{"compound": "Mo2CrIr5", "space_group": "Amm2", "method": "r²SCAN+rVV10", "electronic DOS in a window of about ±0.4 eV centered on the Fermi energy [states/eV per atom]": 0.652}